First-principles data

L10 MnIr (P4/mmm), (110) surface | r2SCAN | work function 4.77 eV
Fe7Ni2 (P-3m1), interstitial P | r2SCAN (remark: with the framework broken) | binding energy of one added P atom -2.06 eV
Zr2ZnN (P63/mmc), (10-11) surface | r2SCAN | work function 3.55 eV
PbIn16Ge7Te32 (I-4) | HSEsol | volume 35.4 Å³ per atom
hexagonal Nb5Ga4(10-10) surface (P63/mcm, no. 193), sites: 1 | RPA, on RPBE's structures | adsorption energy of OH in the RPA -2.31 eV
rhombohedral In6IrO12 (R-3, no. 148) | r2SCAN+rVV10 | density 7.73 g/cm³ | energy above competing phases 17 meV/atom | cohesive energy 4.68 eV/atom
hexagonal LiBaP (P63/mmc, no. 194) | r2SCAN | formation energy -1.11 eV per atom
orthorhombic CaLu2ZrN4 (Fmm2, no. 42), neutral V_N, μ_N at the N-rich limit | r2SCAN | formation energy 3.28 eV